crystal  space group  method  elastic constant C44 [GPa]
Hf$_4$AlN$_3$  P6$_3$/mmc, No. 194  PET-OMat-S (machine-learned potential)  127.1
Zn2SnGeO6  R3  SevenNet-l3i5 (machine-learned potential)  71.87